First-principles data

Compound & Symmetry & Theory & Bulk modulus B [GPa] \\
\hline
brownmillerite Sr$_2$ScGaO$_5$ & - & r2SCAN & 123 \\
TlAgSe & P$\bar{6}$2m, No. 189 & r²SCAN+rVV10 & 53 \\